{"formula": "LiMnSb3O10", "sg": "P4_2nm, No. 102", "xc": "r²SCAN+U", "volume [Å³ per atom]": 10.8}
{"formula": "PbTiO4", "sg": "Cmmm, No. 65", "xc": "r²SCAN+rVV10", "bulk modulus [GPa]": 193}